Computed values

crystal  space group  system  theory  remark  result
K5AgS3  P-62m  -  MACE-MPA-0 (machine-learned potential)  -  ΔHf -0.82 eV atom⁻¹
Ag3Cu3Sn2  Pm  +0.8% uniaxial strain along [001]  PBEsol  -  atomic volume 16.2 Å^3/atom
LiAuPbN2  P-4m2  -  PET-OMat-S (machine-learned potential)  -  lowest optical-branch frequency at the BZ center (negative for an imaginary mode) -87.70 1/cm
HfZrS4  P2/m  +4.5% shear strain between [010] and [100]  PBE+D3(BJ)  -  calculated energy band gap 0.68 eV
SnSiO4  R-3m  -  rigid-ion Morse (force field)  -  Voigt–Reuss–Hill shear modulus 26.57 GPa; polycrystalline Young's modulus (Hill) 72.72 GPa; c11 125.4 GPa; c12 59.48 GPa; c13 70.16 GPa; c33 202.3 GPa
CoNi3Si4  Pm  -  GFN1-xTB (tight binding)  -  atomic volume 13.3 Å^3/atom
TiMoCu4  F-43m  -  PET-OMat-S (machine-learned potential)  without LO-TO splitting  highest phonon wavenumber at q = 0 (without LO–TO splitting) 356 1/cm
NbVO5  Cm  (001) in-plane biaxial strain of -0.8%  rSCAN  -  me* 1.43 mₑ
WMo  Cmmm  (010) in-plane biaxial strain of +0.75%  EAM (force field)  -  lowest optical-branch frequency at the BZ center (negative for an imaginary mode) 145.0 1/cm
InS  -  freestanding sheet, uniaxially strained in-plane by +1.5%, normal to a shortest lattice vector  PBEsol  -  avg. NN distance rNN 2.516 Å; thickness d from the bottommost to the topmost atom 5.132 Å; shortest In nearest-neighbour distance 2.516 Å; longest In bond length in the first coordination shell 2.771 Å; lateral strain ε_lat (in-plane) -0.427 %
Sc2SeTe2  -  sheet, +3% uniaxial strain in its plane, at right angles to a shortest lattice vector  optB88-vdW  doubtful  ionization potential (IP) 5.19 eV
CoNi3Ge4  R3  -  r2SCAN  -  calculated energy band gap 0.00 eV